We ran GGA-PBEsol on ZrTiCo2Cu2In2 [P-4m2] (+1.6% biaxial strain in the (110) plane) (remark: without LO-TO splitting) and found that its maximum zone-center phonon frequency (no LO-TO splitting) is 242 cm-1. When Ca2Co3Au [R-3m] is calculated with r2SCAN meta-GGA, the mean atomic volume is 17.1 A^3/atom. We ran HSE06+D3 on InAlCl6 [C2] (+0.5% biaxial strain in the (001) plane) (remark: without LO-TO splitting) and found that its maximum zone-center phonon frequency (no LO-TO splitting) is 376 cm-1. When YInSe3 [R3m] is calculated with rev-vdW-DF2, the unit-cell edge length a is 4.145 Å, the cell parameter along the c axis is 28.81 Å, the ρ is 5.120 g/cm^3 and the average nearest-neighbor distance ⟨d_NN⟩ is 2.668 Å. When SrThCl6 [R-3] is calculated with SevenNet-0 (machine-learned potential) (remark: doubtful: it relaxed to a cell whose proportions differ from the given one's by over 8%), the mean atomic volume is 37.1 A^3/atom. We ran MACE-MPA-0 (machine-learned potential) on Hf4SnC2Se [P-6m2] (remark: without LO-TO splitting) and found that its maximum zone-center phonon frequency (no LO-TO splitting) is 454 cm-1. When NiCuGaAl [F-43m] is calculated with SevenNet-l3i5 (machine-learned potential), the min. optical phonon freq. at Γ (imag. as negative) is 117.0 cm-1. We ran HSEsol+SOC on Zn2Ga2Sn2Sb5P [C2] (remark: doubtful) and found that its theoretical minimum direct energy gap is 0.240 eV.